{"compound": "LaCo2", "space_group": "P6/mmm", "system": "Ce at the La position (Ce_La), 1 in 8", "method": "DFT-PBEsol", "remark": "doubtful", "lattice constant a [Å]": 3.880, "lattice constant c [Å]": 4.127, "mean distance from the doped site to its 12 nearest neighbours [Å]": 3.010, "change in volume per atom [%]": -1.225}
{"compound": "AlN", "space_group": "P42/mnm", "method": "DFT-r2SCAN", "lattice constant a [Å]": 5.282, "lattice constant c [Å]": 3.098, "density [g/cm³]": 3.150, "mean distance to the nearest neighbour [Å]": 1.862, "mean distance from Al to its 4 nearest neighbours [Å]": 1.886, "observed": "AlN (phase not stated): density 3.26 g/cm³ (298 K, hexagonal)"}